monoclinic FeCrTe5 [#14] | r²SCAN+rVV10 | crystallographic density Dx: 7.16 g/cc | energy relative to competing phases: 35 meV per atom | E_coh per atom: 3.20 eV/atom
trigonal Fe2Pd3CuAl6 [#164] | DFT (PBEsol) | crystallographic density Dx: 6.99 g/cc | energy relative to competing phases: 64 meV per atom | density of states at the Fermi level: 0.32 per eV per atom
tetragonal GeSe2 (germanium diselenide) [#137] | r²SCAN+rVV10 | crystallographic density Dx: 4.99 g/cc | E_coh per atom: 3.43 eV/atom; vs lab value: GeSe2 (orthorhombic): density = 4.345 g/cm³; GeSe2 (phase not stated): cohesive energy = 3.14 eV per atom (heats of formation)
orthorhombic ZrGe7 [#51] | r2SCAN meta-GGA | crystallographic density Dx: 5.65 g/cc | energy relative to competing phases: 131 meV per atom | E_coh per atom: 4.21 eV/atom | density of states at the Fermi level: 0.25 per eV per atom
SrCa(CO3)2 [R-3] | r2SCAN meta-GGA | crystallographic density Dx: 3.10 g/cc | energy relative to competing phases: 22 meV per atom | E_coh per atom: 6.04 eV/atom
monoclinic Ni3FeV4Te8 [#6] | r²SCAN+rVV10 | crystallographic density Dx: 6.78 g/cc | energy relative to competing phases: 65 meV per atom | E_coh per atom: 4.09 eV/atom | density of states at the Fermi level: 0.24 per eV per atom
Fe6Pd [Cmmm] | r2SCAN meta-GGA | crystallographic density Dx: 8.47 g/cc | energy relative to competing phases: 8 meV per atom | E_coh per atom: 4.62 eV/atom | density of states at the Fermi level: 0.44 per eV per atom
triclinic BaHg2(AsO4)2 [#2] | r2SCAN meta-GGA | crystallographic density Dx: 7.30 g/cc | E_coh per atom: 3.86 eV/atom
GdRuO4 [Pca21] | r2SCAN meta-GGA | crystallographic density Dx: 7.31 g/cc | energy relative to competing phases: 41 meV per atom | E_coh per atom: 5.82 eV/atom
orthorhombic CaAgBi [#62] | r²SCAN+rVV10 | crystallographic density Dx: 7.57 g/cc | E_coh per atom: 3.28 eV/atom | density of states at the Fermi level: 0.004 per eV per atom
hexagonal Hf4MnAlB4 [#187] | r2SCAN meta-GGA | crystallographic density Dx: 10.03 g/cc | energy relative to competing phases: 98 meV per atom | E_coh per atom: 6.38 eV/atom | density of states at the Fermi level: 0.34 per eV per atom
triclinic Cu2NiO3 [#2] | r²SCAN+U | crystallographic density Dx: 6.66 g/cc | energy relative to competing phases: 55 meV per atom
ZnAlSbSe [R3m] | r²SCAN+rVV10 | crystallographic density Dx: 4.69 g/cc | energy relative to competing phases: 33 meV per atom | E_coh per atom: 3.23 eV/atom
orthorhombic HfAlC [#51] | r2SCAN meta-GGA | crystallographic density Dx: 8.81 g/cc | energy relative to competing phases: 55 meV per atom | E_coh per atom: 6.54 eV/atom | density of states at the Fermi level: 0.20 per eV per atom
tetragonal Ta4NiH5 [#119] | r2SCAN meta-GGA | crystallographic density Dx: 13.70 g/cc | energy relative to competing phases: 91 meV per atom | E_coh per atom: 4.94 eV/atom | density of states at the Fermi level: 0.43 per eV per atom
columbite-type cadmium metavanadate | r2SCAN meta-GGA | crystallographic density Dx: 5.17 g/cc | energy relative to competing phases: 22 meV per atom | E_coh per atom: 5.33 eV/atom; vs lab value: CdV2O6 (C2/m): density = 4280 kg/m³